BEEF-vdW gives CoPtAl2 in R3 (remark: doubtful: it includes the strain energy of another functional's geometry) a configurational energy (P21 ordering taken as zero) of -1.884 meV/atom.